First-principles data

CCH$_2$CHCCCH$_2$CHC adsorbed on the Ir(111) surface by rev-vdW-DF2 → smallest bond length between C of the adsorbate and Ir of the surface 1.94 Å, d$_{max}$(C-C) within the adsorbate 1.54 Å